BaSrLaTaO$_6$ (Cm) | HSE06 | calculated VBM–CBM gap 5.19 eV
RuNiAl$_2$ (P4/mmm) | SCAN | calculated VBM–CBM gap 0.00 eV
ScBi (scandium bismuthide) (Pm$\bar{3}$m) | rSCAN | calculated VBM–CBM gap 0.00 eV
Pb$_2$ZrSnO$_6$ (Pmm2), (001) in-plane biaxial strain of +1% | DD-RSH-CAM (remark: doubtful: the k-points may have missed a band edge, or a crossing of bands) | calculated VBM–CBM gap 4.57 eV
C$_5$H$_8$O$_3$S$_2$ (P2$_1$/c) | HSE06+D3 | calculated VBM–CBM gap 4.18 eV
BaFePtP$_2$ (F222), -4.5% strain along [110], no Poisson relaxation | PBEsol | calculated VBM–CBM gap 0.00 eV
Zn8AlGa (C2/m), -1% biaxial strain in the (001) plane | HSE06 (remark: doubtful: it relaxed to a cell whose proportions differ from the given one's by over 8%) | calculated VBM–CBM gap 0.00 eV
TiP$_4$ (Cmmm) | HSE06+D3(BJ) | calculated VBM–CBM gap 0.00 eV
Ti$_4$Se$_3$Te$_5$, freestanding sheet | r2SCAN+rVV10 | calculated VBM–CBM gap 0.00 eV
CoNi$_2$Rh$_3$Al$_6$ (Pm) | r²SCAN | calculated VBM–CBM gap 0.00 eV
Ca$_3$HfTiO$_7$ (I4mm), at p = 12 GPa | HSE06 | calculated VBM–CBM gap 3.41 eV
HfW$_4$Si$_3$C$_8$ (P3m1), (0001) in-plane biaxial strain of +1.5% | HSE06 | calculated VBM–CBM gap 0.00 eV
CS$_{14}$ (R$\bar{3}$m), at p = 1.5 GPa | rev-vdW-DF2 | calculated VBM–CBM gap 2.16 eV
HfS$_3$ (hafnium trisulfide) (Cmcm), (010) in-plane biaxial strain of -1% | HSE06+D3 | calculated VBM–CBM gap 1.75 eV [lab value: unstrained HfS3 (ZrSe3 type, P21/m): optical gap = 2.8 eV (optical absorption)]
TiSiP (P4/nmm), +1.5% uniaxial strain along [110], other dimensions held | OFR2 | calculated VBM–CBM gap 0.00 eV
MnFeRhGe (F$\bar{4}$3m), (111) in-plane biaxial strain of -2.4% | HISS | calculated VBM–CBM gap 0.00 eV
Ni$_3$AgSn$_2$Bi (Cm) | BLYP | calculated VBM–CBM gap 0.00 eV
Mn$_4$FePtCo$_4$ (P4mm) | HISS | calculated VBM–CBM gap 0.00 eV
BaSrNb$_4$O$_{12}$ (SBN50) (P2/m) | DSH | calculated VBM–CBM gap 5.02 eV [lab value: Ba0.5Sr0.5Nb2O6 (alloy, P4bm): optical gap = 3.4 eV (indirect, with tail to 2.6 eV, photoelectrolysis quantum efficiency)]
MoFeGa (I4mm) | rSCAN (remark: doubtful) | calculated VBM–CBM gap 0.00 eV
CsPrS$_2$ (R$\bar{3}$m), at p = 1 GPa | HSE06 | calculated VBM–CBM gap 0.00 eV
La$_2$Au$_4$AgSn$_3$ (P$\bar{4}$m2) | PBEsol+SOC | calculated VBM–CBM gap 0.00 eV
KLi$_2$AcBi$_2$ (P$\bar{3}$m1) | HSE12s | calculated VBM–CBM gap 0.99 eV
MnAl$_2$B$_2$ (P4/mbm) | PBEsol+DMFT | calculated VBM–CBM gap 0.00 eV
Zr$_2$CoNiSb$_2$ (P$\bar{4}$m2), with the lattice vectors of Zr$_2$CoNiBi$_2$ | HSE06 | calculated VBM–CBM gap 0.00 eV
Ga$_2$Al$_6$N$_6$AsP (Cm), +2% [100] uniaxial strain | HSE06 | calculated VBM–CBM gap 0.30 eV
Hf$_3$Te$_2$ (I4/mmm), (001) plane strained biaxially by +2.4%, remaining dimensions unchanged | HSE12 | calculated VBM–CBM gap 0.00 eV
BaCaGeS4 (No. 11), uniaxial strain ∥ [100]: -1% | HSE06 | calculated VBM–CBM gap 3.53 eV
Fe12GaGe3 (Imm2), no spin | PBEsol | calculated VBM–CBM gap 0.00 eV
Au$_2$Pb$_3$ (P6$_3$/mmc), (0001) plane strained biaxially by +1%, remaining dimensions unchanged | HSE06 | calculated VBM–CBM gap 0.00 eV
SnTa$_3$Se$_6$Te$_2$ (P3m1), at p = 4.5 GPa | LDA+SOC | calculated VBM–CBM gap 0.00 eV
TlPbI$_3$ (thallium lead iodide) (Cmcm), (001) plane strained biaxially by +3.6%, remaining dimensions unchanged | HSE06@PBE | calculated VBM–CBM gap 2.78 eV [lab value: unstrained TlPbI3 (Cmcm): band gap = 2.3 eV (indirect)]